First-principles data

* amorphous mixed oxide of indium, gallium and zinc in the atomic proportions 5:1:3, O atom (neighbours Ga at 1.82 Å (which has 4 O), In at 2.08 Å (5 O), In at 2.18 Å (6 O)), sample 3, generated by quenching, no defect introduced, smeared by 1 eV, energy axis anchored to the peak position measured for ZnO: r²SCAN with half a core hole (remark: such values missed their lab check; a learned potential made the glass) peak energy of the O K-edge absorption (5th of 5 peaks) 544.0 eV
* amorphous In-Ga-O with In:Ga = 1:1, O atom (neighbours Ga at 1.88 Å (which has 5 O), Ga at 1.89 Å (4 O), In at 2.17 Å (5 O)), sample 1, generated by quenching, no defect introduced, smeared by 1 eV, energy axis anchored to the peak position measured for ZnO: r²SCAN with half a core hole (remark: such values missed their lab check; a learned potential made the glass) peak energy of the O K-edge absorption (5th of 5 peaks) 545.9 eV
* amorphous form of InGaZnO4, O atom (neighbours Zn at 2.02 Å (which has 4 O), In at 2.13 Å (5 O), In at 2.14 Å (6 O), In at 2.27 Å (6 O)), sample 2, generated by quenching, no defect introduced, smeared by 1 eV, energy axis anchored to the peak position measured for ZnO: LAK with a full core hole on r²SCAN geometries (remark: such values missed their lab check; a learned potential made the glass) peak energy of the O K-edge absorption (5th of 5 peaks) 545.9 eV
* amorphous In-Ga-Zn oxide (In:Ga:Zn = 3:1:1), O atom (neighbours Zn at 1.91 Å (which has 4 O), Zn at 2.03 Å (5 O), In at 2.16 Å (6 O), Zn at 2.28 Å (5 O)), defect-free, quenched sample 1, 1 eV broadening, energy scale calibrated to ZnO's measured peak: r²SCAN with half a core hole (remark: such values missed their lab check; a learned potential made the glass) peak energy of the O K-edge absorption (5th of 5 peaks) 545.8 eV
* amorphous In-Zn-O with In:Zn = 1:1, O atom (neighbours Zn at 1.96 Å (which has 4 O), In at 2.03 Å (5 O), In at 2.13 Å (5 O); 2.53 Å from the defect) at an O vacancy (charge +2; the missing O was bonded to 4 In; nearest metals In at 2.1 Å, In at 2.3 Å, In at 2.6 Å, In at 2.7 Å and Zn at 3.0 Å), 1 eV broadening, energies calibrated against the measured ZnO peak: r²SCAN with half a core hole (remark: such values missed their lab check; a learned potential made the glass; includes a lasting rearrangement of the glass) peak energy of the O K-edge absorption (5th of 5 peaks) 545.9 eV
* amorphous mixed oxide of indium, gallium and zinc in the atomic proportions 1:1:2, O atom (neighbours Zn at 1.94 Å (which has 4 O), Zn at 1.94 Å (4 O), Zn at 2.00 Å (4 O), In at 2.25 Å (5 O)), sample 1, generated by quenching, no defect introduced, smeared by 1 eV, energy axis anchored to the peak position measured for ZnO: r²SCAN with half a core hole (remark: such values missed their lab check; a learned potential made the glass) peak energy of the O K-edge absorption (5th of 5 peaks) 547.1 eV
* amorphous mixed oxide of indium, gallium and zinc in the atomic proportions 2:1:1, O atom (neighbours Zn at 1.96 Å (which has 4 O), Zn at 1.99 Å (4 O), In at 2.15 Å (6 O), In at 2.16 Å (6 O)), quenched configuration 4, free of defects, after an energy-lowering rearrangement, broadening width 1 eV, measured ZnO peak used as the energy calibration standard: r²SCAN with half a core hole (remark: such values missed their lab check; a learned potential made the glass) peak energy of the O K-edge absorption (5th of 5 peaks) 545.9 eV
* amorphous mixed oxide of indium, gallium and zinc in the atomic proportions 4:1:1, O atom (neighbours In at 2.00 Å (which has 5 O), In at 2.06 Å (6 O), In at 2.19 Å (5 O)), sample 3, generated by quenching, no defect introduced, smeared by 1 eV, energy axis anchored to the peak position measured for ZnO: r²SCAN with a full core hole (remark: such values missed their lab check; a learned potential made the glass) peak energy of the O K-edge absorption (5th of 5 peaks) 545.3 eV
* amorphous In-Ga oxide (In:Ga = 3:1), O atom (neighbours Ga at 1.88 Å (which has 4 O), Ga at 1.94 Å (5 O), In at 2.12 Å (5 O); 2.93 Å from the defect) at an O vacancy (charge 0; the missing O was bonded to 3 In and 1 Ga; nearest metals Ga at 1.6 Å, In at 1.9 Å, In at 2.4 Å, In at 2.5 Å and In at 3.7 Å), 1 eV broadening, energy scale calibrated to ZnO's measured peak: r²SCAN with a full core hole (remark: such values missed their lab check; a learned potential made the glass) peak energy of the O K-edge absorption (5th of 5 peaks) 544.5 eV